Computed values

Calculations on the reaction Rh(acac)(cod)* → Rh(CH3C(O)CHC(CH2)O)(cod)* + H* on Rh(211) precovered with 5.6 Al per nm² (1.78 nm² cell, acac: acetylacetonate, cod: 1,5-cyclooctadiene) with harmonic transition-state theory on RPBE//rev-vdW-DF2 (remark: it may split as it lands; may be too fast, as any rise to the separated fragments isn't counted) yield a log₁₀ of the forward rate constant k$_f$ (s⁻¹) at 200 °C of 8.5, a log₁₀ of the forward rate constant k$_f$ (s⁻¹) at 300 °C of 9.3 and a log₁₀ of the forward rate constant k$_f$ (s⁻¹) at 400 °C of 9.9. Calculations on ScBr$_3$* → ScBr$_2$* + Br* on Al/Sc-terminated Al$_3$Sc(111) with 8.6 preadsorbed CH$_3$ per nm² (1.16 nm² cell) with harmonic transition-state theory on RPBE//rev-vdW-DF2 (remark: the layer rearranges into a higher form than its reference, and a lower one may exist; the barrier may be too high, as the path starts above the reactants' lowest state; the saddle has no imaginary mode on a rigid slab; may be too fast, as any rise to the separated fragments isn't counted) yield a log₁₀ of the forward rate constant k$_f$ (s⁻¹) at 200 °C of -17.2, a log₁₀ of the forward rate constant k$_f$ (s⁻¹) at 300 °C of -12.1 and a log₁₀ of the forward rate constant k$_f$ (s⁻¹) at 400 °C of -8.6. Calculations on scission of surface-bound (CH₃)₂NNH₂ into surface-bound N(CH₃)₂ and NH₂ on Mo(110) predosed with F to 10.7 atoms/nm² (1.12 nm² cell) with harmonic transition-state theory on rev-vdW-DF2 (remark: this method missed its lab check on clean surfaces' barriers; the layer rearranges into a higher form than its reference, and a lower one may exist; the layer has a lower arrangement that the search missed; may be too fast, as any rise to the separated fragments isn't counted) yield a log₁₀ of the forward rate constant k$_f$ (s⁻¹) at 200 °C of 8.5, a log₁₀ of the forward rate constant k$_f$ (s⁻¹) at 300 °C of 9.4 and a log₁₀ of the forward rate constant k$_f$ (s⁻¹) at 400 °C of 10.1. Calculations on the reaction Pt(CH2CHCH2)* + O* → Pt(CH2CCH2)* + OH* on Pt(111) with harmonic transition-state theory on r2SCAN+rVV10//rev-vdW-DF2 (remark: the same calculation in rev-vdW-DF2 missed its lab check on barriers) yield a log10 of the forward rate constant in site⁻¹ s⁻¹ at 200 °C and unit coverages of -1.4, a log10 of the forward rate constant in site⁻¹ s⁻¹ at 300 °C and unit coverages of 1.1, a log10 of the forward rate constant in site⁻¹ s⁻¹ at 400 °C and unit coverages of 2.9 and a log10 of the reverse rate constant in s⁻¹ at 300 °C, per site at unit coverages of 3.5.